Calculated properties

| Formula | Symmetry | Case | Theory | Remark | Result |
|---|---|---|---|---|---|
| aqueous Mo-O scission with the HF/H3O⁺ pair as the etchant (MoO2(OH)-OMoO2OH cluster for MoO3) | - | extra explicit H2O: 3, etchant: 1 mol/L, preassociated, pathway: metal binds incoming ligand first | LC-ωPBE-D3(BJ)/SMD//B3LYP-D4 | this method missed its lab check; includes the metal's uptake of water; the metal may hold too few waters; forms with a further bridge, which can be much lower, were left out | relative Gibbs energy of the pre-reactive complex (25 °C, separated reactants as zero) 21.1 kJ mol⁻¹; Gibbs energy of activation Δ‡G for TS1 measured from the isolated reactants (formation of the Mo-F bond, 25 °C) 20.5 kJ mol⁻¹; relative Gibbs energy of intermediate 1 (bond intact, new group other than H2O on the metal center, 25 °C, separated reactants = 0) -16.1 kJ mol⁻¹; free energy of intermediate 2, with the bond unbroken and a new non-aqua ligand on the metal centre, relative to the isolated reactants at 25 °C 6.1 kJ mol⁻¹; product-complex free energy at 25 °C, referenced to the free reactants -0.9 kJ mol⁻¹ |
| O/Mo(110) (2×1), 0.5 ML in threefold hollow sites | - | band of the symmetric N-C stretch of CH3 bonded to N (one mode per cell) at the reacting site after the step SiMe3(NMe2) → SiMe3* + NMe2*, in-plane cell area of 1.1 nm² | DFT-PBEsol | such values missed their lab check in r2SCAN+rVV10; the product may have lower forms | vibrational frequency in the harmonic approximation 920 cm-1 |
| gaseous Fe(C10H16N)2 (C10H16N has SMILES CC(C)(C)NCc1ccc[cH-]1) | - | from the crystal with space group P21, 2 formula units per primitive cell | rev-vdW-DF2 | - | total dipole moment 0.42 D; mean distance between bonded iron and carbon atoms 2.041 Å |
| zinc blende CdS | - | Pd_{i} defect | DFT-HSE06 | - | nearest-neighbour Pd–S distance, charge state +2 2.34 Å; nearest-neighbour Pd–S distance, charge state +1 2.37 Å |
| vapor-phase conversion of WH(O)F3 and BH3 into WH2(O)F2 and BH2F by exchange of ligands | - | - | r2SCAN-D4//ωB97X-D3(BJ) | not checked against measurements | enthalpy change of the reaction at 298 K -19.8 kJ mol⁻¹ |
| strontium- and hafnium-codoped wurtzite AlN, with 12.5% and 12.5% of cation sites occupied, respectively | - | fully relaxed, single Al36Sr6Hf6N48 SQS | DFT-PBEsol | - | static relative permittivity εr normal to c at constant strain 10.55; static dielectric constant along c at fixed strain 12.39 |
| 3C-SiC | - | Zn_{Si} defect, 3C polytype, charge 0, spin 1, about C3v symmetry, nucleus: Si with 4 C at 1.85 to 1.89 Å, 1.85 Å from the atom with the most spin, mean of 3 alike | DD-PBE0 on HSE06 geometries | - | N↑ − N↓ in the atom's Voronoi cell 0.000 electrons |
| hexagonal BN | - | N_{B} defect, total magnetic moment 1 μB for q = +1 and 0 μB for q = 0 | DD-r2SCAN | such values missed their lab check | Eem^vert (e⁻ capture, initial q = +1) 3.18 eV; vertical excitation energy from the defect level to the CBM, initial charge state 0 5.24 eV; vertical optical emission energy, defect to valence band, charge 0 before capture 1.50 eV; vertical photoionisation energy for hole release from charge state +1 3.56 eV |
| a regular Ge-Ge bond near the interface of GeO2 on Ge(001) (model 2) | - | 0.0 Å into the Ge from interface 1, total charge 0, reaction: Ge-Ge + H2O → Ge-OH + H-Ge | RPBE | one path at one site in one model; the bonds that change differ from those named; not checked against measurements | ΔE‡ (forward) 1.59 eV; barrier height for the reverse reaction 0.90 eV; EFS − EIS 0.69 eV |
| GaP | - | H_{i}–S_{P}, most favourable atomic arrangement for each defect charge | DFT-r2SCAN | the pair may not be bound; not checked against measurements | transition level ε(0/2+) measured from the VBM 0.36 eV; pressure coefficient of the (+2/0) transition level relative to the valence band maximum -27 meV/GPa; d(EC − ET)/dp, +2/0 level 8 meV/GPa |
| the reaction CHCC* → CH* + C2* on Al-terminated D023-ZrAl3(110) | - | - | r2SCAN+rVV10//rev-vdW-DF2 | not checked against measurements | ΔE of reaction with adsorbates at infinite separation 0.45 eV |
| tetragonal (P42/nmc) HfO2 with Y on 6.25% of the cation sites and compensating vacancies on 1.56% of the O sites | - | clamped to the polar phase's (111) plane at -1% biaxial strain, in its own lowest orientation, one quasi-random Hf30Y2O63 cell | DFT (LDA) | the same calculation in r2SCAN+rVV10 missed its lab check; the tetragonal cell is distorted, and is tetragonal only on average | relative energy (polar Pca2_1 film = 0) 22.5 meV per formula unit |
| amorphous In2O3 | - | O atom (bonded to 4 In; 2.58 Å from the defect) at interstitial H (charge -1; as H on metal; nearest metals In at 1.8 Å, In at 2.0 Å, In at 2.9 Å, In at 3.1 Å and In at 3.1 Å) | LAK on r2SCAN geometries | such values missed their lab check; a learned potential made the glass; usually not the lowest form at this charge; includes a lasting rearrangement of the glass | ¹⁷O QCC (C_Q) 1.71 MHz |
| aqueous-phase Si–O bond-breaking reaction between H3PO4 and Si(OH)3-OH | - | microsolvated by 6 extra waters, 1 mol/L etchant, associative route, not the most favorable path found | ωB97M-V/SMD//B3LYP-D4 | this method missed its lab check | activation free energy at 25 °C (largest rise from the reactants or any earlier minimum) 67.3 kJ mol⁻¹ |
| the reaction CH3OH* → CH2OH* + H* on Rh(111) precovered with 1.3 acac per nm² | - | 1.57 nm² cell, acac: acetylacetonate | optB88-vdW//rev-vdW-DF2 | not checked against measurements | ΔE of reaction with adsorbates at infinite separation 0.12 eV |
| amorphous In-Ga oxide (In:Ga = 1:2) | - | In atom (neighbours O at 2.09, 2.15, 2.17, 2.18, 2.20 and 2.30 Å; nearest metal In at 3.04 Å; 4.76 Å from the defect) at an O vacancy (charge +1; the missing O was bonded to 3 Ga; nearest metals Ga at 1.6 Å, Ga at 1.8 Å, Ga at 2.1 Å, In at 3.1 Å and Ga at 3.6 Å) | HSE06 on r2SCAN geometries | not checked against measurements; a learned potential made the glass; it may ionize in a larger cell; this method's Ga and In couplings were 30 to 70% too small in two measured radicals; the isotropic part lacks core polarization; this form is never the stable one in HSE06 | isotropic hyperfine constant A_iso of ¹¹⁵In 90.0 MHz; ¹¹⁵In hyperfine coupling tensor principal component (smallest in magnitude) 88.0 MHz; intermediate-magnitude principal value of the ¹¹⁵In hyperfine tensor 89.0 MHz; largest-magnitude principal value of the ¹¹⁵In hyperfine tensor 93.0 MHz |
| In-Ga-Zn oxide (amorphous, 3:1:1 metal atomic ratio) | - | O atom (bonded to 2 In and 1 Ga; 3.05 Å from the defect) at an O vacancy holding one H (charge +1; as H on metal; the missing O was bonded to 4 In; nearest metals In at 2.1 Å, In at 2.2 Å, In at 2.6 Å, In at 2.6 Å and In at 3.7 Å) | DFT-r2SCAN | not checked against measurements; a learned potential made the glass; without the cell's charged background, about 0.2 eV higher per unit of positive charge; with the core hole its sign may differ | ΔEB(O 1s, initial state) with respect to the pristine-film O average 0.07 eV; change in the atom's initial-state O 1s binding energy on introducing the defect 0.03 eV |
| (101)-oriented α-cristobalite SiO2 with a single-silanol surface concentration of 4.9 × 10¹⁴ cm⁻² | - | C atom (in C8H21N2Sn; bonded to 3 C and Sn) of the adsorbed product of the step O-H* + Sn(tBu)(NMe2)3 → O-Sn(tBu)(NMe2)2* + HNMe2, coverage 0.61 × 10¹⁴ cm⁻² | PBEsol ΔSCF on r2SCAN+rVV10 geometries | its lab check passed, but had no case like this; the product may have lower forms | binding energy Eb of the carbon 1s level with respect to the vacuum level of the surface without adsorbates (calibrated to one measured line) 290.89 eV |
| non-crystalline Ga-Zn oxide of metal composition Ga:Zn = 2:1 | - | Ga atom (bonded to 4 O at 1.80 to 1.99 Å), quenched structure 4, no defects | DFT-r2SCAN | such values missed their lab check; a learned potential made the glass | ⁷¹Ga quadrupolar coupling constant C_Q 27.5 MHz; EFG tensor asymmetry 0.48 |
| cubic Ni3Si | Pm-3m | Au_{Si} defect, chemical potentials bounded by the elemental phases or spontaneous vacancy formation, competing compounds not considered | DFT-r2SCAN | not checked against measurements | dissolution energy of Au from bulk Au (Ni-rich) 1.37 eV; dissolution energy of Au from bulk Au (Si-rich) 3.11 eV |
| hexagonal NbN | P-6m2 | vacancy-mediated Ge diffusion, Nb-site species + V_Nb pair, chemical-potential range cut off by elemental precipitation or spontaneous vacancies, stability against other compounds not imposed | DFT-r2SCAN | this method missed its lab check; diffusion in real samples may be far faster | Ea for diffusion, equilibrium cv, Nb-rich 5.75 eV; Ea for diffusion, equilibrium cv, N-rich 3.09 eV |
| magnesium- and zirconium-codoped wurtzite Al0.75Sc0.25N, with 2.08% and 2.08% of cation sites occupied, respectively | - | 0 GPa, one Al34Sc12ZrMgN48 quasirandom supercell, spatially uniform +P to −P switching through P6_3/mmc | HSE06 on r2SCAN+rVV10 geometries | not checked against measurements | ferroelectric switching barrier 105.7 meV per formula unit |
| In-Ga-Zn oxide (amorphous, 1:4:1 metal atomic ratio) | - | O atom (bonded to 1 In and 2 Ga; 3.90 Å from the defect) at interstitial H (charge -1; as H on metal; nearest metals Zn at 1.6 Å, Ga at 1.8 Å, Ga at 2.4 Å, Ga at 2.8 Å and Ga at 2.9 Å) | DFT-r2SCAN | not checked against measurements; a learned potential made the glass; usually not the lowest form at this charge; includes a lasting rearrangement of the glass; without the cell's charged background, about 0.2 eV higher per unit of positive charge; with the core hole its sign may differ | ΔEB(O 1s, initial state) with respect to the pristine-film O average -0.03 eV; change in the atom's initial-state O 1s binding energy on introducing the defect -0.04 eV |
| In-Ga-Zn oxide (amorphous, 1:2:1 metal atomic ratio) | - | Zn atom (bonded to 4 O at 1.94 to 2.08 Å) (the higher in coupling of 2 such), quenched structure 7, no defects | HSE06 on r2SCAN geometries | such values missed their lab check; a learned potential made the glass; the sign means little, as η is near 1 | ⁶⁷Zn quadrupole coupling constant (C_Q) -23.1 MHz |
| the gas-phase abstraction Co(tmeda)Cl2 + CH3 → Co(CH3N(CH2)CH2CH2N(CH3)CH3)Cl2 + CH4 | - | tmeda: tetramethylethylenediamine | ωB97X-D3(BJ) | spin-contaminated | entropy of reaction at 298 K and 1 bar -15.5 J/(mol K); ΔZPE_rxn 7.6 kJ mol⁻¹ |
| reaction Hhfac* → hfac* + H* on Al/Cu-terminated θ-CuAl2(101) | - | Hhfac: hexafluoroacetylacetone (enol), hfac: hexafluoroacetylacetonate | RPBE//rev-vdW-DF2 | the surface itself rearranges | Ea from the adsorbed reactant 0.96 eV; Ea,app (from the gas-phase reactant) 0.53 eV |
| amorphous Si36O75H6 cell representing SiO2 with one OH per six silicon atoms | - | reaction Si-OH + CH3OH → Si-OCH3 + H2O of one molecule with one Si-OH bond, at one 1.61 Å bond picked as typical, with the attacked Si bonded to 4 O, and the leaving O to 1 H and 1 Si at an angle of 122° to the bond, in the product | r2SCAN+rVV10 | the glass is a bond-switching model | partial charge of the attacked silicon from Bader analysis 3.26 e; partial charge (Bader) on the molecule's O -1.41 e |
| reactant complex of the gas-phase ligand exchange MoHCp(CO)3 + Al(CH3)3 → Mo(CH3)Cp(CO)3 + AlH(CH3)2 | - | total electron spin 0 | ωB97X-D3(BJ) | - | Al–H distance (bond formed in the reaction) 1.92 Å; Mayer bond order of the Al–H bond formed in the reaction 0.15 |
| F_i in amorphous InGaZnO4 with a low mass density of 5.53 g/cm³ | - | mean over 3 sites with 1 In + 1 Ga around the defect's anion, Fermi level at the conduction band minimum, against ½F2 | DFT-HSE06 | a learned potential made the glass; not checked against measurements | E^f (q = -1) -3.32 eV |
| non-crystalline In-Zn oxide of metal composition In:Zn = 5:1 | - | O atom (neighbours Zn at 2.03 Å (which has 4 O), In at 2.15 Å (6 O), In at 2.15 Å (6 O), In at 2.39 Å (6 O)), defect-free, melt-quenched sample 4, broadened by 1 eV, energy scale aligned to the experimental peak of ZnO | r2SCAN with half a core hole | such values missed their lab check; a learned potential made the glass | oxygen K-edge XAS onset (0.25 Mb cross-section threshold) 531.14 eV; absorption-weighted mean photon energy ⟨E⟩ at the O K edge from 528 to 548 eV 538.19 eV; X-ray absorption peak energy Ep (O K edge, 1st of 3 peaks) 532.8 eV; O K-edge NEXAFS peak energy (2nd peak out of 3) 537.1 eV; oxygen K-edge NEXAFS peak position (3rd peak out of 3) 539.3 eV |
| hydroxylated (001) surface of anatase TiO2, bearing 4.7 terminal OH groups per square nanometre | - | reaction O-H* + SiH3(NiPr2) → O-SiH3* + HNiPr2 (first ligand exchange), A = 1.28 nm² per surface cell | rev-vdW-DF2//r2SCAN+rVV10 | not checked against measurements | pre-reaction adsorption energy, negative when bound -0.81 eV; reaction energy ΔE, separated reactants → separated products -0.72 eV; product-complex energy relative to the separated reactants (products adsorbed, not yet desorbed) -1.06 eV; desorption energy of the gaseous product 0.34 eV |
| zirconium at the coincidence-lattice interface of rhodium (111) with the titanium-terminated (111) face of TiN | - | one solute atom per 1.00 nm², with TiN strained -0.4% and -0.4% to fit a 16:13 surface-cell match at 13.9° rotation | DFT-r2SCAN | not checked against measurements; an idealized interface, with no sites tried inside the TiN; the conductor would break within itself first | free-surface segregation energy, solute on the TiN fracture surface, referenced to a substitutional site in bulk rhodium (negative if bound) 2.96 eV |